Calculated properties

According to r²SCAN, Reuss's bound at 300 K, trigonal Li3Ag2F4 (#164) has a Reuss bulk modulus KR at 300 K (r2SCAN) of 72.2 GPa.